DFT results

At the r²SCAN+rVV10 level, single Ti atom on freestanding 1T-PtS2 monolayer with two S vacancies at nearest sites on opposite faces (at its deepest site) (remark: the spin state depends on the k-mesh; a lower state that displaces an atom of the sheet isn't counted) shows a Hirshfeld moment on Ti of 0.15 μB and a M_tot of 0.0 μB.